Simulation summary

Experiment gives bulk HgSe (F-43m) a band gap of 0.0 eV (zero-gap material). With HSE06+D3, we obtain for a sheet of HgSe (Pnma) (2 layers) a calculated band-gap energy of 1.37 eV. With optB88-vdW, we obtain for a (010)-oriented slab of AgBa (approximately 10 Å thick, with Au on the outermost Ag sites) a calculated band-gap energy of 0.00 eV. With vdW-DF2, we obtain for the (010) surface of La3Ni4Ga2 (C2/m) (4.2 Å film) a calculated band-gap energy of 0.00 eV. With HSE06, we obtain for the (010) surface of Ag2AuGaF6 (C2/m) (17.1 Å film) a calculated band-gap energy of 3.15 eV. Calculations on the (110) surface plane of NiHf4Ge4 (#12) (6.9 Å slab) with PBEsol yield a calculated band-gap energy of 0.00 eV. Calculations on the (010) surface plane of Mg2BN2Br (#15) (9.9 Å slab) with HSE12s yield a calculated band-gap energy of 3.51 eV. With AM05, we obtain for Cu2AgCa2 (#15) a calculated band-gap energy of 0.00 eV. Calculations on the (100) surface plane of CdK2SiTe4 (#121) (4.2 Å slab) with HSE06 yield a calculated band-gap energy of 2.62 eV. Calculations on the (110) surface plane of RuTaO4 (#109) (4.8 Å slab) with HSE06 yield a calculated band-gap energy of 1.66 eV. With PBEsol, we obtain for SnCd2Pb2Se5 (#166) a calculated band-gap energy of 0.27 eV. With HSE06, we obtain for a (110)-oriented slab of Pt5Co (t_film ≈ 8 Å, surface ∥ parent {100}_cubic) a calculated band-gap energy of 0.00 eV. Calculations on the (010) surface of MnOF2 (P21/c) (4.9 Å film) with HSE06 yield a calculated band-gap energy of 1.97 eV.